Formula	Case	Method	Remark	Result
Si vacancy near the SiO2/4H-SiC(11-20) interface	4-fold C-coordinated site in 4H-SiC, 5.3 Å away from interface 1	HSE	one site in one model; a metastable level; the defect moves or rebonds away from this site; this method missed its lab check	transition level above valence band of 4H-SiC (+1/0) 2.04 eV; transition level below conduction band of 4H-SiC (+1/0) 1.09 eV; transition level above valence band of amorphous SiO2 (+1/0) 4.43 eV; transition level below conduction band of amorphous SiO2 (+1/0) 3.04 eV; transition level above valence band of 4H-SiC (0/-1) 1.97 eV; transition level below conduction band of 4H-SiC (0/-1) 1.16 eV
Si vacancy near the Al2O3/4H-SiC(0001) interface	interface 1: Al2O3 on the (0001) Si-polar face of 4H-SiC, site 5.9 Å into the 4H-SiC, 4 C neighbours	r²SCAN	one site in one model; the same calculation in HSE06 missed its lab check	transition level above valence band of 4H-SiC (-1/-2) 2.01 eV; transition level above valence band of 4H-SiC (-2/-3) 2.33 eV